First-principles data

Co$_4$Y$_3$B$_4$N$_3$ in No. 139 by r2SCAN => absorption of a small sphere in water (400 to 700 nm) 18 μm²/μm³, absorption of a small sphere in water (700 to 1350 nm) 5.5 μm²/μm³